First-principles data

Calculations on Ga2CrNb6 [P31m, No. 157] with r2SCAN yield a density of states within about 0.4 eV of the Fermi energy of 0.784 states/eV per atom. Calculations on a neutral N vacancy (site 3 of 3) in Zr4NbN5 [R-3m] (30-atom cell) with r2SCAN+SOC yield a density of states within about 0.4 eV of the Fermi energy of 0.341 states/eV per atom. Calculations on Sc3Sn [Pm-3m] with PBEsol yield a density of states within about 0.4 eV of the Fermi energy of 1.550 states/eV per atom, a VRH shear modulus G of 33.66 GPa, a VRH Young's modulus of 87.04 GPa, a C11 of 100.7 GPa, a C12 of 54.82 GPa and a C44 of 43.55 GPa. Calculations on Sc_Pt (11-fold site) in diplatinum silicide [P31m, No. 157] (substitution level 1/18) with HSE06 yield a density of states within about 0.4 eV of the Fermi energy of 0.149 states/eV per atom. Calculations on Mn_Ta in WTa2Ge3Si3 [C2, No. 5] (substitution level 1/6) with HSE06 yield a density of states within about 0.4 eV of the Fermi energy of 0.190 states/eV per atom. Calculations on Ta_Ti in Ga2TiZr2 [C2/m, No. 12] (substitution level 1/7) with r2SCAN+SOC yield a density of states within about 0.4 eV of the Fermi energy of 0.864 states/eV per atom. Calculations on a neutral Yb vacancy in YbPt2B [P6222] (36-atom cell) with rev-vdW-DF2 yield a density of states within about 0.4 eV of the Fermi energy of 0.387 states/eV per atom. Calculations on Ag8Pd [I4/mmm, No. 139] with optB86b-vdW yield a density of states within about 0.4 eV of the Fermi energy of 0.262 states/eV per atom.